Calculated properties

Within rev-vdW-DF2, SiHI2 adsorbed on the Si-terminated C54 TiSi2(111) surface is found to have a shortest I-Si distance (adsorbate I, surface Si) of 2.99 angstrom, a shortest Si-Ti distance (adsorbate Si, surface Ti) of 2.56 angstrom, a shortest bond from adsorbate Si to surface Si of 2.77 angstrom, a d_max(I-Si) within the adsorbate of 2.64 angstrom and a Si-H bond length of the adsorbed species of 1.50 angstrom.

Within rev-vdW-DF2, CH3I on the Ni/Si-terminated (111) surface of NiSi is found to have a shortest I-Si distance (adsorbate I, surface Si) of 2.88 angstrom, a C-H bond length of the adsorbed species of 1.09 angstrom and a C-I bond length of the adsorbed species of 2.18 angstrom.

SiBrI3 adspecies on the Si termination of tetragonal WSi2(112) was studied in rev-vdW-DF2 (remark: an adsorbate has partly split; some starts fell apart, so it may be short-lived), where its shortest I-Si distance (adsorbate I, surface Si) equals 2.57 angstrom, its Br-Si bond length of the adsorbed species equals 2.31 angstrom and its d_max(Si-I) within the adsorbate equals 3.12 angstrom.

Within rev-vdW-DF2, atomic I adsorbed on Si-terminated Mo3Si(110) precovered with 8.9 Si per nm² (1.35 nm² cell) is found to have a shortest I-Si distance (adsorbate I, surface Si) of 2.49 angstrom.